Sb substituting for Si in ZnTiSiO5 (space group Cc) (1 in 4) was studied in TASK, where its total magnetic moment per cell equals 1 μ_B and its max. atomic spin moment m$_{s}$ equals 0.251 μ_B.
A neutral Sb vacancy (site 1 of 2) in Al$_{8}$PAs$_{5}$Sb$_{2}$ (space group Cm) (calculated in a cell of 48 atoms) was studied in DFT (LDA) (remark: doubtful), where its total magnetic moment per cell equals 0.111 μ_B and its max. atomic spin moment m$_{s}$ equals 0.077 μ_B.
A F substitutional on O (next to 3 Bi) in magnesium bismuth oxide MgBi$_{4}$O$_{8}$ (space group P-1) (1-in-16 replacement) was studied in DFT (LDA) (remark: doubtful: the moment doesn't fit the electron count, so bands are partly filled on this k-mesh), where its total magnetic moment per cell equals 0.557 μ_B and its max. atomic spin moment m$_{s}$ equals 0.111 μ_B.
A neutral As vacancy (next to 4 Al) in GaAl3PAs3 (space group Pmm2) (32-atom cell) was studied in DFT-r2SCAN, where its total magnetic moment per cell equals 1 μ_B and its max. atomic spin moment m$_{s}$ equals 0.123 μ_B.
An Au substitutional on In in corundum-type In$_{2}$O$_{3}$ (doped with 6.25% gold) was studied in DFT (LDA) (remark: doubtful: the k-mesh, or the interpolation on it, may be too coarse), where its total magnetic moment per cell equals 1.925 μ_B and its max. atomic spin moment m$_{s}$ equals 0.790 μ_B.
Cl substituting for Si in C40 CrSi2 (space group P6222) (1 in 18) was studied in DFT-PBEsol, where its total magnetic moment per cell equals 0.968 μ_B and its max. atomic spin moment m$_{s}$ equals 0.547 μ_B.
Within vdW-DF2, a Hf substitutional on Zn in wurtzite ZnS (1-in-18 replacement) (remark: doubtful: the moment doesn't fit the electron count, so bands are partly filled on this k-mesh) is found to have a total magnetic moment per cell of 1.716 μ_B and a max. atomic spin moment m$_{s}$ of 0.708 μ_B.
A neutral F vacancy (4-fold site) in CsLaPbF6 (space group P3) (27-atom cell) was studied in DFT-PBEsol, where its total magnetic moment per cell equals 1 μ_B and its max. atomic spin moment m$_{s}$ equals 0.110 μ_B.
Within PBEsol+SOC, a Ni substitutional on Si in wurtzite-derived ZnSiN$_{2}$ (1-in-8 replacement) is found to have a total magnetic moment per cell of 1.999 μ_B, a max. atomic spin moment m$_{s}$ of 1.091 μ_B and a largest orbital moment magnitude on any atom of 0.049 μ_B.
Within EV93, an Au substitutional on Pd in Sc-Pd-Ni compound ScPdNi$_{2}$ (space group P4/mmm) (1-in-8 replacement) (remark: doubtful) is found to have a total magnetic moment per cell of 3.295 μ_B.
A neutral Mo vacancy in CsFeMo2O8 (space group P-3m1) (36-atom cell) was studied in DFT (LDA) (remark: not the ground state), where its total magnetic moment per cell equals 15 μ_B and its max. atomic spin moment m$_{s}$ equals 4.043 μ_B.
Within DFT-r2SCAN, an Ir substitutional on Ta in M'-GdTaO$_{4}$ (1-in-4 replacement) is found to have a total magnetic moment per cell of 30 μ_B and a max. atomic spin moment m$_{s}$ of 6.762 μ_B.
Zr substituting for V (next to 3 F and 3 O) in V4O3F5 (space group Imm2) (1 in 12) was studied in r2SCAN+D3(BJ), where its total magnetic moment per cell equals 26 μ_B and its max. atomic spin moment m$_{s}$ equals 2.165 μ_B.
Within DFT-r2SCAN, a neutral Sn vacancy in CaSnN2 (space group R-3m) (28-atom cell) is found to have a total magnetic moment per cell of 4 μ_B and a max. atomic spin moment m$_{s}$ of 0.432 μ_B.
An Al substitutional on S (site 2 of 3) in zirconium sulfide ZrS$_{3}$ (space group P2$_{1}$/m) (1-in-36 replacement) was studied in HSE06+D3(BJ) (remark: doubtful), where its total magnetic moment per cell equals 0.000 μ_B and its max. atomic spin moment m$_{s}$ equals 0.090 μ_B.
A Se substitutional on As (site 3 of 6) in GaBAs$_{2}$ (space group P3m1) (1-in-24 replacement) was studied in DFT-HSE06 (remark: doubtful), where its total magnetic moment per cell equals 0.000 μ_B and its max. atomic spin moment m$_{s}$ equals 0.000 μ_B.
An Au substitutional on Si in hafnon (HfSiO$_{4}$) (1-in-6 replacement) was studied in SCAN, where its total magnetic moment per cell equals 1 μ_B and its max. atomic spin moment m$_{s}$ equals 0.325 μ_B.
A Ti substitutional on W in 2H-WTe$_{2}$ (doped with 12.5% titanium) was studied in DFT-PBEsol (remark: doubtful), where its total magnetic moment per cell equals 0.000 μ_B and its max. atomic spin moment m$_{s}$ equals 0.000 μ_B.
A substitutional Co atom (site 1 of 2) in graphite (C) (space group P6$_{3}$/mmc) (doped with 2.08% cobalt) was studied in rev-vdW-DF2 (remark: doubtful: the moment doesn't fit the electron count, so bands are partly filled on this k-mesh), where its total magnetic moment per cell equals 0.794 μ_B and its max. atomic spin moment m$_{s}$ equals 0.176 μ_B.
Within DFT-r2SCAN, Cl substituting for O (4-fold site) in CaSc2MoO6 (space group R3) (1 in 24) is found to have a total magnetic moment per cell of 9 μ_B and a max. atomic spin moment m$_{s}$ of 1.822 μ_B.
Within DFT (LDA), a neutral Li-on-Ca antisite in LiCaCl3 (space group R3c) (40-atom cell) (remark: doubtful: the moment doesn't fit the electron count, so bands are partly filled on this k-mesh) is found to have a total magnetic moment per cell of 0.684 μ_B and a max. atomic spin moment m$_{s}$ of 0.079 μ_B.
A neutral I vacancy (site 3 of 4) in rubidium iron iodide Rb$_{2}$FeI$_{4}$ (space group P2$_{1}$) (calculated in a cell of 28 atoms) was studied in DFT-r2SCAN, where its total magnetic moment per cell equals 15 μ_B and its max. atomic spin moment m$_{s}$ equals 3.429 μ_B.
A Bi substitutional on Te (site 3 of 7) in HgZn$_{7}$SeTe$_{7}$ (space group Pm) (1-in-14 replacement) was studied in DFT-r2SCAN (remark: doubtful), where its total magnetic moment per cell equals 0.333 μ_B and its max. atomic spin moment m$_{s}$ equals 0.070 μ_B.
A neutral Al vacancy in AlBN2 (space group P-4m2) (32-atom cell) was studied in DFT (LDA) (remark: doubtful), where its total magnetic moment per cell equals 0.234 μ_B and its max. atomic spin moment m$_{s}$ equals 0.056 μ_B.
A Mg substitutional on Si in orthorhombic BeSiN$_{2}$ (space group Pna2$_{1}$) (1-in-16 replacement) was studied in r2SCAN+D3(BJ)-ATM, where its total magnetic moment per cell equals 2 μ_B and its max. atomic spin moment m$_{s}$ equals 0.413 μ_B.
Within DFT-PBEsol, a Cu substitutional on Hf in tetragonal SrHfO$_{3}$ (space group I4/mcm) (1-in-6 replacement) (remark: doubtful) is found to have a total magnetic moment per cell of 0.104 μ_B and a max. atomic spin moment m$_{s}$ of 0.050 μ_B.
Te substituting for I (1-fold site) in RbC2N2I3 (space group Pmmn) (1 in 12) was studied in DFT (LDA), where its total magnetic moment per cell equals 1.001 μ_B and its max. atomic spin moment m$_{s}$ equals 0.320 μ_B.
Neutral Se on the Au site in potassium sodium gold selenide KNaAu$_{2}$Se$_{2}$ (space group Amm2) (calculated in a cell of 24 atoms) was studied in BLYP, where its total magnetic moment per cell equals 0.987 μ_B and its max. atomic spin moment m$_{s}$ equals 0.173 μ_B.
Within AM05+U, a Cl substitutional on F (site 1 of 3) in NiBF$_{5}$ (space group C2/c) (1-in-20 replacement) (remark: not the ground state) is found to have a total magnetic moment per cell of 8 μ_B and a max. atomic spin moment m$_{s}$ of 1.859 μ_B.
A F substitutional on O (site 2 of 4) in Ba$_{2}$CoSi$_{2}$O$_{7}$ (space group C2/c) (1-in-28 replacement) was studied in DFT-r2SCAN, where its total magnetic moment per cell equals 11 μ_B and its max. atomic spin moment m$_{s}$ equals 2.554 μ_B.
A P substitutional on Se (next to 3 Cu and 1 Mn) in copper manganese tungsten selenide Cu$_{6}$MnWSe$_{8}$ (space group P-4m2) (1-in-16 replacement) was studied in BEEF-vdW, where its total magnetic moment per cell equals 5 μ_B and its max. atomic spin moment m$_{s}$ equals 3.133 μ_B.
Within AM05, a Pb substitutional on Al in 2H-CuAlO$_{2}$ (doped with 12.5% lead) (remark: doubtful) is found to have a total magnetic moment per cell of 0.060 μ_B and a max. atomic spin moment m$_{s}$ of 0.013 μ_B.